Within r²SCAN, lithium hopping between interstitial positions in hafnium carbide (HfC) in Fm-3m is found to have a Bader charge of Li (in the lowest state) of 0.77 e, a magnetic moment of Li (in the lowest state) of 0 μB, a relaxation volume (in the lowest state) of 8.0 Å³, a shortest Li-C distance (in the lowest state) of 1.99 Å and a shortest Li-Hf distance (in the lowest state) of 2.19 Å.